RbVO3 [Pbcm], (010) surface, 11.3 Å film / GGA-PBEsol / ionization potential: 6.21 eV
Hf15Te10Br2 [Cm, #8], small pair separation / HSE06 (remark: doubtful: it includes the strain energy of another functional's geometry) / interaction energy of the pair (negative for attraction): 0.067 eV
TbAl2Si2 [P-3m1, #164] / HISS (remark: doubtful: the run may have ended in a false, metastable or unconverged electronic or spin state) / net moment: 1.13 μB per atom
Pd7SnP2Te2 [I4/mmm, #139], As dopant on a Te site, 1/4 substitution / LDA (remark: doubtful: it includes the strain energy of another functional's geometry) / substitution energy: 0.60 eV
Ru2Co3, (001) film, about 13 Å thick ({110} on the underlying cubic axes), with Cu for the outermost Ru / vdW-DF-C09 / net moment: 0.86 μB per atom
BeZnMg6S8 [Amm2, #38] / GGA-PBEsol / energy of mixing from BeMg3S4 and ZnMg3S4 in the I-42m structure: 4.406 meV/atom
RbSrSb [P4/nmm, #129] / GGA-PBEsol / volume: 44.3 Å³ per atom
LiPVO4F [P-1, #2] / HSE06 (remark: doubtful: differences from other cells or methods may come from unequal k-meshes, smearings or other settings) / largest spin moment on one atom: 1.667 μB
ScAgSn(10-10) surface [P6_3mc, #186], 3.9 Å thick layer / HSE06 / work function: 3.93 eV
HgGa2Se2(010) surface [C2/m, #12], 7.5 Å thick layer / GGA-PBEsol / electron affinity: 3.96 eV
ordered K0.5Na0.5MgBi [P4mm, #99], As dopant on a Bi site (site 1 of 2), 1/8 substitution / r²SCAN / lattice constant a: 4.783 Å / lattice constant c: 8.062 Å / mean distance from the doped site to its 4 nearest neighbours: 2.719 Å / change in volume per atom: -2.526 %
Rb2ThPbS4 [P2/m, #10], neutral Pb antisite on the Th site, periodic cell with 32 atoms / DD-r²SCANH (remark: doubtful) / net spin moment of the cell: 2 μB